First-principles data

N1 V1 (space group #187), Al impurity, Δμi ≤ 0 and vacancy E_f ≥ 0 as the only bounds on the rich limits, no limits from other compounds
functional: DFT (r2SCAN)
remark: this method missed its lab check; a structure wasn't relaxed in its final electronic state; this route is in doubt
equilibrium activation energy for diffusion by the V vacancy mechanism, relative to its most stable site (V-rich limit): 6.58 eV
activation energy for N-vacancy-mediated diffusion at equilibrium under V-rich conditions, referenced to the most stable site: 7.81 eV
activation energy for V-vacancy-mediated diffusion at equilibrium under N-rich conditions, referenced to the most stable site: 3.87 eV
equilibrium activation energy Q for diffusion via N vacancies in the N-rich limit, measured from its lowest-energy site: 15.94 eV